Crystal & Symmetry & Case & Functional & Remark & Result \\
\hline
Zr$_2$Ir$_2$SiGe & Pmn2$_1$ & - & r²SCAN & - & transverse sound velocity v$_t$ of the polycrystalline aggregate 3.107 km s⁻¹; Debye temperature from elastic constants 405.3 K \\
TaRuPtPd intermetallic & Pmmm & neutral $\mathrm{Pt_{Ta}}$, cell size N$_{atoms}$ = 32 & r2SCAN+D3(BJ)-ATM & - & density of states within about 0.4 eV of the Fermi energy 0.773 states/eV per atom \\
CoCu$_2$Al intermetallic & - & film with its surfaces parallel to the (11$\bar{2}$0) planes, thickness: approx. 8 Å & HSE06 & - & net magnetic moment μ 0.46 Bohr magnetons per atom \\
In4Ga3Sb7 & R3 & neutral Ga vacancy, 28-atom cell & r²SCAN & - & average displacement of first-nearest-neighbor atoms away from the defect site -0.266 angstrom; largest displacement of a host atom 0.347 angstrom \\
Ca$_3$Ag$_2$Al$_9$ intermetallic & C2/m & neutral $\mathrm{V_{Ca}}$ (12-fold site), 28-atom supercell, referenced to the pure elements & PBEsol & - & energy of formation 2.68 eV \\
MoVS$_3$Se & P1 & $\mathrm{Sb_{Mo}}$ (next to 4 S and 2 Se), substituted fraction x = 1/4 & r2SCAN+D3(BJ) & - & substitutional energy 4.51 eV \\
BaSrGa$_6$AlIn & Imm2 & - & BEEF-vdW & doubtful: it includes the strain energy of another functional's geometry & enthalpy of formation -0.36 eV per atom \\
palladium aluminum germanide (Pd$_7$AlGe$_2$) & I4/mmm & (100) surface plane, film 6.0 angstroms in thickness & HISS & - & WF 4.77 eV \\